First-principles data

Compound & Symmetry & Case & Functional & Energy relative to the unstrained cell [meV/atom] & Mean in-plane stress, positive in tension [GPa] \\
\hline
corundum-type Mg4Ta2O9 & P-3c1 & +1.2% biaxial strain in the (11-20) plane & MACE-MPA-0 (machine-learned potential) & 2.804 & 3.295 \\
triclinic LaYSiGeO₇ & P1, #1 & +3.6% (010) biaxial strain, out-of-plane dimension fixed & PBEsol & 28.55 & 8.349 \\